First-principles data

When an O atom (bonded to 3 In and 1 Zn; 3.88 Å from the defect) at an O vacancy holding one H (charge -1; as H on metal; the missing O was bonded to 2 In and 1 Ga; nearest metals Ga at 1.8 Å, In at 2.2 Å, In at 2.4 Å, Ga at 3.4 Å and Zn at 3.5 Å) in non-crystalline In–Ga–Zn oxide with [In]:[Ga]:[Zn] = 3:1:2 is calculated with DFT (r2SCAN) (remark: not checked against measurements; a learned potential made the glass; it may ionize in a larger cell; metals trap two of the electrons, and in HSE06 such forms are almost never as stable as charge +1; without the cell's charged background, about 0.2 eV higher per unit of positive charge; with the core hole its sign may differ), the O 1s binding energy shift in the initial-state approximation, relative to the O mean in the pristine film is 0.00 eV and the O 1s binding energy shift in the initial-state approximation, relative to the same atom without the defect is -0.38 eV.
We ran DFT (r2SCAN) on an O atom (bonded to 3 In and 1 Ga; 3.54 Å from the defect) at an O vacancy holding one H (charge -1; as H on metal; the missing O was bonded to 2 In and 1 Zn; nearest metals In at 2.0 Å, In at 2.1 Å, Zn at 2.7 Å, Zn at 3.5 Å and In at 3.6 Å) in reduced-density amorphous InGaZnO<sub>4</sub> (ρ = 5.53 g cm⁻³) (remark: not checked against measurements; a learned potential made the glass; it may ionize in a larger cell; metals trap two of the electrons, and in HSE06 such forms are almost never as stable as charge +1; without the cell's charged background, about 0.2 eV higher per unit of positive charge; with the core hole its sign may differ) and found that its O 1s binding energy shift in the initial-state approximation, relative to the O mean in the pristine film is 0.22 eV and its O 1s binding energy shift in the initial-state approximation, relative to the same atom without the defect is -0.01 eV.
We ran DFT (r2SCAN) on an O atom (neighbours In at 2.15 Å (which has 5 O), In at 2.17 Å (4 O), In at 2.24 Å (5 O), In at 2.43 Å (7 O); 2.84 Å from the defect) at an O vacancy holding two H (charge 0; as two H on metals; the missing O was bonded to 3 In; nearest metals In at 2.0 Å, In at 2.2 Å, In at 2.5 Å, Zn at 2.6 Å and In at 3.6 Å) in amorphous In-Ga-Zn oxide (In:Ga:Zn = 3:1:1) (remark: not checked against measurements; a learned potential made the glass; with the core hole its sign may differ) and found that its O 1s binding energy shift in the initial-state approximation, relative to the O mean in the pristine film is 0.36 eV and its O 1s binding energy shift in the initial-state approximation, relative to the same atom without the defect is 0.18 eV.
When an O atom (bonded to 1 In and 3 Zn; 3.47 Å from the defect) at an O vacancy (charge 0; the missing O was bonded to 1 In and 3 Zn; nearest metals Zn at 1.7 Å, Zn at 1.8 Å, In at 2.0 Å, Zn at 2.4 Å and In at 3.3 Å) in a-InZnO (In:Zn = 1:3) is calculated with DFT (r2SCAN) (remark: not checked against measurements; a learned potential made the glass; with the core hole its sign may differ), the O 1s binding energy shift in the initial-state approximation, relative to the O mean in the pristine film is -0.12 eV and the O 1s binding energy shift in the initial-state approximation, relative to the same atom without the defect is -0.04 eV.
We ran DFT (r2SCAN) on an O atom (bonded to 2 In, 1 Ga and 1 Zn; 3.85 Å from the defect) at interstitial H (charge +1; as a hydroxyl; nearest metals Zn at 2.5 Å, Zn at 2.5 Å, Zn at 2.5 Å, Ga at 3.2 Å and Ga at 3.2 Å) in non-crystalline In–Ga–Zn oxide with [In]:[Ga]:[Zn] = 1:2:1 (remark: not checked against measurements; a learned potential made the glass; without the cell's charged background, about 0.2 eV higher per unit of positive charge; with the core hole its sign may differ) and found that its O 1s binding energy shift in the initial-state approximation, relative to the O mean in the pristine film is -0.14 eV and its O 1s binding energy shift in the initial-state approximation, relative to the same atom without the defect is 0.14 eV.
When an O atom (bonded to 3 In; 3.23 Å from the defect) at an O vacancy (charge 0; the missing O was bonded to 1 In and 2 Ga; nearest metals Ga at 1.5 Å, In at 1.9 Å, Ga at 2.4 Å, Ga at 2.7 Å and Ga at 3.5 Å) in amorphous In-Ga oxide (In:Ga = 3:1) is calculated with DFT (r2SCAN) (remark: not checked against measurements; a learned potential made the glass; with the core hole its sign may differ), the O 1s binding energy shift in the initial-state approximation, relative to the O mean in the pristine film is -0.35 eV and the O 1s binding energy shift in the initial-state approximation, relative to the same atom without the defect is 0.06 eV.
We ran DFT (r2SCAN) on an O atom (bonded to 1 In and 2 Zn; 2.55 Å from the defect) at an O vacancy holding one H (charge -1; as H on metal; the missing O was bonded to 4 In; nearest metals In at 1.7 Å, In at 2.2 Å, In at 2.3 Å, In at 2.6 Å and In at 3.7 Å) in non-crystalline In–Ga–Zn oxide with [In]:[Ga]:[Zn] = 5:1:6 (remark: not checked against measurements; a learned potential made the glass; it may ionize in a larger cell; metals trap two of the electrons, and in HSE06 such forms are almost never as stable as charge +1; without the cell's charged background, about 0.2 eV higher per unit of positive charge; with the core hole its sign may differ) and found that its O 1s binding energy shift in the initial-state approximation, relative to the O mean in the pristine film is -0.52 eV and its O 1s binding energy shift in the initial-state approximation, relative to the same atom without the defect is 0.14 eV.
We ran DFT (r2SCAN) on an O atom (bonded to 1 In and 2 Ga; 2.60 Å from the defect) at an O vacancy holding one H (charge -1; as H on metal; the missing O was bonded to 1 In, 1 Ga and 1 Zn; nearest metals In at 2.2 Å, In at 2.6 Å, Ga at 3.3 Å, Zn at 3.6 Å and Ga at 3.8 Å) in non-crystalline In–Ga–Zn oxide with [In]:[Ga]:[Zn] = 2:1:1 (remark: not checked against measurements; a learned potential made the glass; it may ionize in a larger cell; metals trap two of the electrons, and in HSE06 such forms are almost never as stable as charge +1; includes a lasting rearrangement of the glass; without the cell's charged background, about 0.2 eV higher per unit of positive charge; with the core hole its sign may differ) and found that its O 1s binding energy shift in the initial-state approximation, relative to the O mean in the pristine film is -0.37 eV and its O 1s binding energy shift in the initial-state approximation, relative to the same atom without the defect is -0.67 eV.
When an O atom (bonded to 3 In and 1 Zn; 3.09 Å from the defect) at interstitial H (charge -1; as H on metal; nearest metals Zn at 1.6 Å, In at 1.8 Å, In at 3.0 Å, Ga at 3.2 Å and In at 3.2 Å) in non-crystalline In–Ga–Zn oxide with [In]:[Ga]:[Zn] = 4:1:1 is calculated with DFT (r2SCAN) (remark: not checked against measurements; a learned potential made the glass; usually not the lowest form at this charge; without the cell's charged background, about 0.2 eV higher per unit of positive charge; with the core hole its sign may differ), the O 1s binding energy shift in the initial-state approximation, relative to the O mean in the pristine film is -0.20 eV and the O 1s binding energy shift in the initial-state approximation, relative to the same atom without the defect is -0.04 eV.
We ran DFT (r2SCAN) on an O atom (bonded to 1 Ga and 3 Zn; 3.06 Å from the defect) at interstitial H (charge +1; as a hydroxyl; nearest metals Ga at 2.5 Å, Zn at 2.5 Å, Zn at 2.6 Å, Zn at 2.7 Å and In at 2.8 Å) in non-crystalline In–Ga–Zn oxide with [In]:[Ga]:[Zn] = 1:1:4 (remark: not checked against measurements; a learned potential made the glass; without the cell's charged background, about 0.2 eV higher per unit of positive charge; with the core hole its sign may differ) and found that its O 1s binding energy shift in the initial-state approximation, relative to the O mean in the pristine film is 0.04 eV and its O 1s binding energy shift in the initial-state approximation, relative to the same atom without the defect is 0.27 eV.
We ran DFT (r2SCAN) on an O atom (bonded to 2 Ga and 1 Zn; 2.89 Å from the defect) at interstitial H (charge -1; as H on metal; nearest metals Ga at 1.6 Å, Ga at 2.1 Å, Ga at 2.9 Å, Zn at 3.1 Å and Zn at 3.2 Å) in a-GaZnO (Ga:Zn = 2:1) (remark: not checked against measurements; a learned potential made the glass; usually not the lowest form at this charge; includes a lasting rearrangement of the glass; without the cell's charged background, about 0.2 eV higher per unit of positive charge; with the core hole its sign may differ) and found that its O 1s binding energy shift in the initial-state approximation, relative to the O mean in the pristine film is 0.34 eV and its O 1s binding energy shift in the initial-state approximation, relative to the same atom without the defect is -0.08 eV.
When an O atom (bonded to 1 Ga and 3 Zn; 3.75 Å from the defect) at interstitial H (charge -1; as H on metal; nearest metals Zn at 1.6 Å, Zn at 1.7 Å, Ga at 2.3 Å, Zn at 2.9 Å and Zn at 3.0 Å) in amorphous In-Ga-Zn oxide (In:Ga:Zn = 1:3:6) is calculated with DFT (r2SCAN) (remark: not checked against measurements; a learned potential made the glass; usually not the lowest form at this charge; without the cell's charged background, about 0.2 eV higher per unit of positive charge; with the core hole its sign may differ), the O 1s binding energy shift in the initial-state approximation, relative to the O mean in the pristine film is -0.08 eV and the O 1s binding energy shift in the initial-state approximation, relative to the same atom without the defect is -0.07 eV.
We ran DFT (r2SCAN) on an O atom (bonded to 1 In, 1 Ga and 1 Zn; to 1 In, 1 Ga and 2 Zn without the defect; 3.62 Å from the defect) at interstitial H (charge -1; as a hydroxyl; nearest metals Ga at 2.3 Å, Zn at 2.4 Å, Zn at 2.5 Å, Zn at 2.5 Å and In at 3.1 Å) in non-crystalline In–Ga–Zn oxide with [In]:[Ga]:[Zn] = 1:1:2 (remark: not checked against measurements; a learned potential made the glass; it may ionize in a larger cell; metals trap two of the electrons, and in HSE06 such forms are almost never as stable as charge +1; without the cell's charged background, about 0.2 eV higher per unit of positive charge; with the core hole its sign may differ) and found that its O 1s binding energy shift in the initial-state approximation, relative to the O mean in the pristine film is -0.61 eV and its O 1s binding energy shift in the initial-state approximation, relative to the same atom without the defect is -0.04 eV.